At the r2SCAN level, fluorine substituting for oxygen in amorphous indium gallium zinc oxide (In:Ga:Zn = 3:1:1) (at an O site originally bonded to Ga at 1.85 Å, Ga at 1.95 Å, In at 2.16 Å) (remark: a learned potential made the glass; not checked against measurements; one site in one model) shows a reaction energy Er for occupying the vacant O site from ½F2 (charge state going from 0 to +1, electron chemical potential at the CBM, negative if downhill) of -5.97 eV and a reaction energy Er for occupying the vacant O site from ½F2 (charge state going from +2 to +1, electron chemical potential at the CBM, negative if downhill) of -3.34 eV.

At the PBE0-D3(BJ)//ωB97X-D3(BJ) level, dissociative electron attachment to gas-phase SiF2Br2 yielding F⁻ and SiFBr2 (remark: not checked against measurements) shows a thermodynamic threshold energy at 0 K of 3.12 eV.

According to rev-vdW-DF2, an adlayer of NH on Ru/Si-terminated CsCl-type RuSi(110) (0.97 nm² cell) (remark: the surface itself rearranges; lies above a mixture of thinner and denser layers in rev-vdW-DF2) has a surface work function at 9.3 adsorbates/nm² of 2.66 eV, an adsorbate Bader charge, averaged over the adlayer, at 9.3 adsorbates/nm² of -1.25 e, a surface work function at 13.4 adsorbates/nm² of 2.69 eV and an adsorbate Bader charge, averaged over the adlayer, at 13.4 adsorbates/nm² of -1.27 e.

At the CCSD(T)//ωB97X-D3(BJ) level, the reaction NiF(OH)(g) + e⁻ → Ni(OH)⁺(g) + F⁻(g) + e⁻ (remark: not checked against measurements) shows a thermodynamic threshold energy at 0 K of 10.26 eV.

At the ωB97M-V//ωB97X-D3(BJ) level, the unimolecular decomposition of Si2HCl5(g) to Si(SiCl3)Cl2(g) and H(g) (parent molecule: pentachlorodisilane) (remark: not checked against measurements) shows a 0 K bond dissociation energy of 3.75 eV.

At the DD-PBE0 on HSE06 geometries level, an interstitial Sc atom (Sc(i)) in Si (charge 0, spin 3/2, about Td symmetry, nucleus: Si with 4 Si at 2.35 Å, 9.73 Å from the atom with the most spin, mean of 12 alike) (remark: the ground state is unsure; sensitive to the k-mesh) shows a spin density integrated over the atom's Voronoi cell of 0.004 electrons.

At the HSE06-D3(BJ)//r2SCAN+rVV10 level, the etch step (*O)3SiF + H2O(g) → (*O)2SiF(OH) + *OH (H2O breaking the Si-O back bond) on amorphous SiO2 surface bearing 4.1 OH per square nanometre (at a site where one Si atom starts bonded to F at 1.59, O at 1.60, O at 1.63, O at 1.63 Å, 1.45 nm² cell) (remark: r2SCAN+rVV10 missed its lab check on barriers; one patch of a glass that a learned potential made; one site of one small amorphous model; the reference surface relaxed to a lower form; the surface is metastable, as it has a lower form) shows an activation energy Ea, referenced to the adsorbed state of 1.49 eV, a transition state energy with respect to the separated reactants of 0.79 eV and an Eb,rev of 1.92 eV.

According to HSE06 on r2SCAN geometries, a Zn atom (bonded to 4 O; 2.14 Å from the defect) at an O vacancy (charge +2; the missing O was bonded to 1 In, 1 Ga and 1 Zn; nearest metals In at 1.8 Å, Zn at 2.1 Å, Ga at 2.5 Å, Zn at 2.8 Å and Zn at 3.1 Å) in a-InGaZnO4 at a low density of 5.24 g/cm³ (remark: such values missed their lab check; a learned potential made the glass; includes a lasting rearrangement of the glass) has a ⁶⁷Zn C_Q of 37.0 MHz.

According to r2SCAN+rVV10, a (001) superlattice of perovskite SrTiO3 and BaZrO3 (1 and 1 cation planes in turn, stress-free, space group Pc, pseudocubic axes a ≤ b) (remark: not checked against measurements; omits the quantum motion that keeps real SrTiO3 non-polar) has an average a-axis polar displacement of titanium atoms of 0.141 Å, a b component of the average Ti polar displacement of 0.141 Å and a polar displacement parallel to c averaged over titanium sites of 0.057 Å.

According to r2SCAN+rVV10//rev-vdW-DF2, the reaction CHC* → C2* + H* on Al-terminated θ-CuAl2(001) (remark: not checked against measurements; the surface itself rearranges) has a reaction energy with each species adsorbed separately of 0.36 eV.

At the BEEF-vdW on rev-vdW-DF2 geometries level, an ordered monolayer of the alcohol C12H26O (R-OH → RO* + ½ H2, R = dodecyl) on bare (110)-oriented tungsten surface (4.72 molecules per nm², 1 per cell) (remark: this kind of calculation missed its lab check; such changes were mostly too negative) shows a change in work function after coating (Δφ) of -2.32 eV.

At the PBEsol on r2SCAN+rVV10 geometries level, a substrate-free ZrO2 film with a thickness of 8 cation layers, cut parallel to the (011) plane of the polar Pca21 crystal (polar axis c, with 3 H2O taken up on each face per 38 Å² cell) (remark: the same calculation in r2SCAN+rVV10 missed its lab check; includes the effect of the field from its faces' net charge; rough, as the bare film leaves this phase) shows an adsorption energy per H2O relative to the bare film (negative if favorable) of -1.000 eV.

At the harmonic transition-state theory on r2SCAN+rVV10//rev-vdW-DF2 level, the reaction CH3NC(CH3)N* + O* → CH3C(N)NCH2* + OH* on Cu(111) (remark: the same calculation in rev-vdW-DF2 missed its lab check on barriers) shows a log10 of the forward reaction rate per site in s⁻¹ at unit coverages and 200 °C of 4.6, a log10 of the forward reaction rate per site in s⁻¹ at unit coverages and 300 °C of 5.9, a log10 of the forward reaction rate per site in s⁻¹ at unit coverages and 400 °C of 6.9 and a base-10 logarithm of the per-site reverse rate constant in s⁻¹ at 300 °C and unit coverages of 7.3.

According to ωB97M-V//PBE0-D3(BJ), the gas-phase reaction TaF5 → TaF4 + F has a ΔH_rxn at 298 K of 573.6 kJ/mol.

At the ωB97M-V/SMD//B3LYP-D4 level, the second transition state in the aqueous cleavage of the Si-N bond of Si(NH2)3-NH2 (a cluster model of silicon nitride) by F⁻ (3 further explicit waters, etchant at 1 mol/L, associative path; at this point: H transfer) shows a Wiberg bond index (WBI) for the Si-N bond to the departing group of 0.52, a net atomic charge of the silicon centre from intrinsic atomic orbitals of 1.75 e and a q_IAO(leaving N) of -0.90 e.

At the r2SCAN+rVV10//rev-vdW-DF2 level, SiH3F(ads) on TaSi2(10-12) with Si termination (remark: the same calculation in rev-vdW-DF2 missed its lab check; some starts fell apart, so it may be short-lived) shows an energy of adsorption (negative = exothermic) of -1.11 eV and an E_form (ref. HF(g), SiH4(g), H2(g)) of -2.26 eV.

According to DD-r2SCAN, a Ga vacancy defect (Vac(Ga)) in GaN (in its lowest form at each charge) (remark: not checked against measurements) has a trace of the relaxation volume tensor for q = -1, EF at the VBM of 3.2 Å³, a ΔV_rel (q = -1, EF = EC) of -2.9 Å³, a dE_f/dε_∥ ((001) biaxial strain, tension positive, charge state -1, EF = E_VBM) of -19 meV/%, a strain derivative of the defect formation energy for uniaxial stress along [100] (tensile strain positive), charge state -1, EF at the VBM, minimum over defect orientations of -7 meV/% and a max. dE_f/dε over orientations (uniaxial stress ∥ [100], tensile ε > 0, q = -1, EF = E_VBM) of -5 meV/%.

According to r2SCAN, an O vacancy holding two H (charge +2) in non-crystalline In–Ga–Zn oxide with [In]:[Ga]:[Zn] = 4:1:1 (remark: not checked against measurements; a learned potential made the glass; without the cell's charged background, about 0.2 eV higher per unit of positive charge; with the core hole its sign may differ; some sites include a lasting rearrangement of the glass) has a mean of 4 per-site averages of the initial-state O 1s XPS binding energy shift for non-hydroxyl oxygen within 4 Å of the defect, with respect to the same atoms in its absence of 0.16 eV, an initial-state O 1s binding energy shift (averaged over non-hydroxyl O within 4 Å of the defect, relative to the same atoms in the defect-free structure, minimum of 4 sites) of 0.09 eV and an initial-state O 1s binding energy shift (averaged over non-hydroxyl O within 4 Å of the defect, relative to the same atoms in the defect-free structure, maximum of 4 sites) of 0.24 eV.

According to optB88-vdW//rev-vdW-DF2, BHOC(CH3)(CHC(CH3)(O))* → acac* + BH* on Mo(111) (acac: acetylacetonate) (remark: not checked against measurements) has a reaction energy with each species adsorbed separately of -0.26 eV.

According to r2SCAN, an O atom (bonded to 4 Zn; 3.37 Å from the defect) at interstitial H (charge +1; as a hydroxyl; nearest metals Zn at 2.5 Å, Zn at 2.5 Å, Zn at 2.6 Å, Zn at 2.6 Å and Zn at 2.6 Å) in amorphous In-Zn oxide (In:Zn = 1:3) (remark: not checked against measurements; a learned potential made the glass; includes a lasting rearrangement of the glass; without the cell's charged background, about 0.2 eV higher per unit of positive charge; with the core hole its sign may differ) has an O 1s binding energy shift without final-state effects, relative to the O average in the defect-free film of -0.12 eV and an initial-state chemical shift of the O 1s XPS binding energy from the same atom's defect-free value of 0.18 eV.

At the rev-vdW-DF2 level, the surface reaction C5H5* + O* → cyclo[CCHCHCHCH]* + OH* over Ir(211) (remark: not checked against measurements) shows a reaction energy with each species adsorbed separately of 0.40 eV.

At the r2SCAN level, interfacial S at coincident Rh(111)/TiN(001) (substituting on the most compressed Rh site, one solute atom per 1.00 nm², matched at 16:11 surface cells, rotated by 4.3°, TiN strained by 2.4% and -0.8%) (remark: not checked against measurements; an idealized interface, with no sites tried inside the TiN) shows an E_seg relative to a substitutional site in bulk Rh (negative if bound) of -0.28 eV.

According to ωB97M-V//r2SCAN+rVV10, the reaction Zr* + F* + Ga(NMe2)3(g) → Zr(NMe2)* + GaF(NMe2)2(g) at the added Zr atom (originally bonded to 6 F) on β-ZrF4(100) with one added ZrF4 unit (1.54 nm² cell) (remark: not checked against measurements) has a reaction energy for uptake of the ligand of 0.08 eV.

At the r2SCAN + T-matrix and Boltzmann transport level, an interstitial Li atom (Li(i)) in zinc-blende Ge0.5Si0.5 (ordered model, charge +1, no free-carrier scattering) (remark: this method missed its lab check on dopants that give free carriers; the real, disordered material conducts heat much less well) shows a critical defect concentration for a 10% drop in κL at room temperature of 5.2e+19 cm^-3.

According to HSE06 + Boltzmann transport with a constant relaxation time, Zr2SnC MAX phase in P63/mmc (r2SCAN structure) (remark: the same calculation in r2SCAN missed its lab check on Hall coefficients for a constant mean free path; a component's sign depends on the scattering that is assumed) has an ordinary RH at 295 K (H ∥ a, low-field limit, negative if electron-like) of -3.86 ×10⁻¹⁰ m³/C, an ordinary Hall coefficient R0 in the low-field limit (T = 295 K, H ∥ c, negative for electrons) of -0.985 ×10⁻¹⁰ m³/C and an ordinary RH at 295 K (low-field limit, directional average, negative if electron-like) of -2.90 ×10⁻¹⁰ m³/C.

According to ωB97M-V//ωB97X-D3(BJ), the gas-phase dissociation WOCl4(AsH3)⁺ (in loosely held pieces) → WOCl3(AsH3) + Cl⁺ (remark: not checked against measurements; DFT may falsely share the charge between the ion's pieces) has a dissociation energy D_0 of 6.16 eV.

At the r2SCAN level, an In atom (bonded to 5 O; 3.05 Å from the defect) at an O vacancy (charge +2; the missing O was bonded to 1 In, 1 Ga and 2 Zn; nearest metals Zn at 2.1 Å, Zn at 2.2 Å, In at 2.4 Å, Ga at 2.5 Å and In at 3.0 Å) in non-crystalline In–Ga–Zn oxide with [In]:[Ga]:[Zn] = 2:1:3 (remark: not checked against measurements; a learned potential made the glass; without the cell's charged background, about 0.2 eV higher per unit of positive charge; with the core hole its sign may differ) shows an In 1s binding energy shift without final-state effects, relative to the In average in the defect-free film of -0.17 eV and an initial-state chemical shift of the In 1s XPS binding energy from the same atom's defect-free value of 0.06 eV.

At the rev-vdW-DF2 level, substitutional Cl on one Si site 1.4 Å below the Si-terminated NiSi2(111) surface (Cl relaxes off the site) (remark: this method missed its lab check on pure metals; metastable, as the impurity lies over 1 eV lower away from the site) shows an E_f(Cl_Si) vs. HCl(g) − 0.5 H2(g) and solid Si of 2.81 eV and an impurity segregation energy, E(this site) − E(same site type 4.6 Å deep) of -0.03 eV.

According to r2SCAN + T-matrix and Boltzmann transport, a H-on-N substitution (H(N)) in c-BN (charge -2, H relaxed off the site, like an interstitial beside a vacancy, no free-carrier scattering, 1e20 defects/cm³) (remark: this method missed its lab check on dopants that give free carriers; the defect's scattering is probably a little low) has a mean inverse phonon lifetime at 3 THz from defect-induced force-constant changes alone of 0.50 ns⁻¹, a mean inverse phonon lifetime at 4 THz from defect-induced force-constant changes alone of 1.9 ns⁻¹, a mean inverse phonon lifetime at 6 THz from defect-induced force-constant changes alone of 120 ns⁻¹, a mean inverse phonon lifetime at 8 THz from defect-induced force-constant changes alone of 45 ns⁻¹, a mean inverse phonon lifetime at 12 THz from defect-induced force-constant changes alone of 160 ns⁻¹ and a mean inverse phonon lifetime at 16 THz from defect-induced force-constant changes alone of 150 ns⁻¹.

At the ωB97M-V//ωB97X-D3(BJ) level, gaseous HfCl4 (name: hafnium tetrachloride) (remark: not checked against measurements) shows a VIE of 11.99 eV, an AIE of 11.42 eV, a vertical electron affinity (VEA) of 0.56 eV, an adiabatic electron affinity of 1.18 eV and a vertical electron detachment energy of the anion of 2.34 eV.

According to r2SCAN+rVV10, Ca/Hf co-substituted wurtzite AlN with cation-site fractions of 16.7% Ca and 16.7% Hf ((0001) film at -1% biaxial strain, one quasi-random Al32Ca8Hf8N48 cell) has a CN_eff(Al) of 3.9, a mean bond distance of Al to its bonded neighbours of 1.904 Å, a CN_eff(Ca) of 4.0, a mean bond distance of Ca to its bonded neighbours of 2.269 Å, a CN_eff(Hf) of 4.0 and a mean bond distance of Hf to its bonded neighbours of 2.040 Å.

At the r2SCAN + spin-orbit coupling level, tetragonal Rh2CsAs2 in I4/mmm (r2SCAN structure) shows a Sharvin conductance per unit area through the (001) plane of 0.0943 ×10¹⁵ S/m², a Sharvin conductance per unit area through the (100) plane of 0.339 ×10¹⁵ S/m², a Sharvin conductance per unit area through the (110) plane of 0.330 ×10¹⁵ S/m², a Sharvin conductance per unit area through the (101) plane of 0.328 ×10¹⁵ S/m² and a Sharvin conductance per unit area through the (111) plane of 0.325 ×10¹⁵ S/m².